Computed values

V$_3$Sb$_2$ (R$\bar{3}$m) by DFT (PBEsol) -> magnetic moment per atom 0.00 μ_B/atom